DFT results

* tetragonal titanium trialuminide (space group I4/mmm), cell parameters taken from CuAl3: GGA-PBEsol mean distance to the nearest neighbour 2.756 Å, mean distance from the Ti site to its 12 nearest neighbours 2.756 Å
* monoclinic ordered SnSe0.75S1.25 (space group Cm), (001) biaxial strain, ε∥ = +2.25%, ε⊥ = 0: PBE+D3(BJ) mean distance to the nearest neighbour 2.648 Å, shortest distance from Sn to its first shell of neighbours 2.618 Å, longest distance from Sn to its first shell of neighbours 2.733 Å
* trigonal Ti3Se2Te4 (space group P3m1), uniaxial ε_[11-20] = +4.5%, ε⊥ = 0: PBE+D3(BJ) mean distance to the nearest neighbour 2.653 Å, shortest distance from Te to its first shell of neighbours 2.731 Å, longest distance from Te to its first shell of neighbours 2.808 Å
* orthorhombic PtLa (space group Cmcm), cell parameters taken from ZrPt: GGA-PBEsol mean distance to the nearest neighbour 2.760 Å, mean distance from the La site to its 7 nearest neighbours 2.824 Å
* monoclinic ordered CoNiGe0.5Si1.5 (space group Pm), uniaxial ε_[001] = +2%, ε⊥ = 0: GGA-PBEsol mean distance to the nearest neighbour 2.283 Å, shortest distance from Si to its first shell of neighbours 2.248 Å, longest distance from Si to its first shell of neighbours 2.679 Å
* orthorhombic Ga2Ru (space group Fddd), cell parameters taken from RuAl2: r²SCAN mean distance to the nearest neighbour 2.574 Å, mean distance from the Ga site to its 10 nearest neighbours 2.646 Å
* tetragonal AgZrGe (space group I4/mmm), uniaxial ε_[110] = +1%, ε⊥ = 0: GGA-PBEsol mean distance to the nearest neighbour 2.724 Å, shortest distance from Ge to its first shell of neighbours 2.715 Å, longest distance from Ge to its first shell of neighbours 2.811 Å
* face-centered cubic copper, (001) biaxial strain, ε∥ = +1.6%, ε⊥ = 0: GGA-PBE mean distance to the nearest neighbour 2.595 Å, shortest distance from Cu to its first shell of neighbours 2.595 Å, longest distance from Cu to its first shell of neighbours 2.616 Å
* MoReS4, sheet: GGA-PBE mean distance to the nearest neighbour 2.397 Å, height between the outermost atoms 3.267 Å, lattice constant a 3.142 Å, lattice constant b 5.563 Å, mean distance from the S site to its 3 nearest neighbours 2.415 Å
* trigonal Pb3SeTe2 (space group P-3m1), cell parameters taken from Hg3SeTe2: GGA-PBEsol mean distance to the nearest neighbour 2.929 Å, mean distance from the Pb site to its 6 nearest neighbours 2.953 Å
* trigonal ordered Sn0.5Si0.5C (space group P3m1), (0001) biaxial strain, ε∥ = +2.4%, ε⊥ = 0: GGA-PBE mean distance to the nearest neighbour 2.015 Å, shortest distance from Si to its first shell of neighbours 1.877 Å, longest distance from Si to its first shell of neighbours 2.068 Å
* CdSe (space group P63mc), on the lattice of CdS: GGA-PBEsol mean distance to the nearest neighbour 2.526 Å, mean distance from the Se site to its 4 nearest neighbours 2.526 Å
* L10 GaTi, uniaxial ε_[001] = +2.4%, ε⊥ = 0: GGA-PBE mean distance to the nearest neighbour 2.815 Å, shortest distance from Ti to its first shell of neighbours 2.815 Å, longest distance from Ti to its first shell of neighbours 2.846 Å
* monoclinic KO3Cl (space group P21/m), under +1.5% shear between [100] and [010]: GGA-PBEsol mean distance to the nearest neighbour 1.754 Å, shortest distance from K to its first shell of neighbours 2.774 Å, longest distance from K to its first shell of neighbours 3.168 Å
* monoclinic AlGa2In3P6 (space group C2), cell parameters taken from In3Ga2AlAs6: GGA-PBEsol mean distance to the nearest neighbour 2.510 Å, mean distance from the P site to its 4 nearest neighbours 2.545 Å
* monoclinic Cd6TeS3Se2 (space group Cm), (001) biaxial strain, ε∥ = +1%, ε⊥ = 0: r²SCAN mean distance to the nearest neighbour 2.616 Å, shortest distance from S to its first shell of neighbours 2.566 Å, longest distance from S to its first shell of neighbours 2.607 Å
* trigonal thallium pyrovanadate (space group P-3m1), uniaxial ε_[1-100] = +2%, ε⊥ = 0: GGA-PBE mean distance to the nearest neighbour 2.020 Å, shortest distance from V to its first shell of neighbours 1.705 Å, longest distance from V to its first shell of neighbours 1.814 Å
* monoclinic ordered CdS0.1Se0.9 (space group Cm), under +3% shear between [010] and [100]: GGA-PBEsol mean distance to the nearest neighbour 2.608 Å, shortest distance from S to its first shell of neighbours 2.532 Å, longest distance from S to its first shell of neighbours 2.565 Å
* rhombohedral SnPbAs2 (space group R3m), (0001) biaxial strain, ε∥ = +1.6%, ε⊥ = 0: PBE+D3(BJ) mean distance to the nearest neighbour 2.683 Å, shortest distance from Sn to its first shell of neighbours 2.607 Å, longest distance from Sn to its first shell of neighbours 2.712 Å
* hexagonal HgKSb (space group P63/mmc), uniaxial ε_[1-100] = -4.5%, ε⊥ = 0: GGA-PBEsol mean distance to the nearest neighbour 3.020 Å, shortest distance from Sb to its first shell of neighbours 2.710 Å, longest distance from Sb to its first shell of neighbours 2.712 Å
* hexagonal Co2Pb9Ca (space group P6/mmm), cell parameters taken from CaMg9Co2: GGA-PBEsol mean distance to the nearest neighbour 2.777 Å, mean distance from the Pb site to its first shell of neighbours 3.049 Å
* orthorhombic ordered HgS0.5Te0.5 (space group Pmmn), cell parameters taken from Pb2STe: GGA-PBEsol mean distance to the nearest neighbour 2.787 Å, mean distance from the Hg site to its 6 nearest neighbours 3.076 Å
* hexagonal Al5Nb (space group P6322), uniaxial ε_[0001] = +1.6%, ε⊥ = 0: GGA-PBE mean distance to the nearest neighbour 2.840 Å, shortest distance from Al to its first shell of neighbours 2.839 Å, longest distance from Al to its first shell of neighbours 2.903 Å
* Na3BrI2 (space group P-3m1), +3% biaxial strain in the (0001) plane, other dimensions held: GGA-PBE mean distance to the nearest neighbour 3.221 Å, shortest distance from I to its first shell of neighbours 3.289 Å, longest distance from I to its first shell of neighbours 3.290 Å
* rhombohedral Al2CS (space group R3m), uniaxial ε_[1-100] = +1%, ε⊥ = 0: GGA-PBE mean distance to the nearest neighbour 2.050 Å, shortest distance from S to its first shell of neighbours 2.328 Å, longest distance from S to its first shell of neighbours 2.618 Å
* tetragonal mercury difluoride (space group P42/mnm): GGA-PBEsol (remark: doubtful) mean distance to the nearest neighbour 2.038 Å, lattice constant a 4.956 Å, lattice constant c 4.169 Å, mean distance from the Hg site to its 6 nearest neighbours 2.378 Å
* rock-salt YN (space group Fm-3m), +1.6% biaxial strain in the (001) plane, other dimensions held: r²SCAN mean distance to the nearest neighbour 2.448 Å, shortest distance from N to its first shell of neighbours 2.448 Å, longest distance from N to its first shell of neighbours 2.487 Å
* rhombohedral Zr4CaO8 (space group R-3m), cell parameters taken from CaTi4O8: GGA-PBEsol mean distance to the nearest neighbour 2.091 Å, mean distance from the Zr site to its 6 nearest neighbours 2.085 Å
* monoclinic W5Nb2 (space group C2/m), (010) biaxial strain, ε∥ = -1.5%, ε⊥ = 0: GGA-PBEsol mean distance to the nearest neighbour 2.707 Å, shortest distance from Nb to its first shell of neighbours 2.715 Å, longest distance from Nb to its first shell of neighbours 2.750 Å
* α-ThSi2-type calcium disilicide, cell parameters taken from LaSi2: GGA-PBEsol mean distance to the nearest neighbour 2.594 Å, mean distance from the Ca site to its 12 nearest neighbours 3.204 Å
* cubic rubidium trifluorozincate (space group Pm-3m), cell parameters taken from RbNiF3: DFT-LDA mean distance to the nearest neighbour 2.141 Å, mean distance from the Zn site to its 6 nearest neighbours 1.978 Å
* orthorhombic NbHfGe4 (space group F222), (001) biaxial strain, ε∥ = +3%, ε⊥ = 0: GGA-PBE mean distance to the nearest neighbour 2.720 Å, shortest distance from Ge to its first shell of neighbours 2.712 Å, longest distance from Ge to its first shell of neighbours 3.480 Å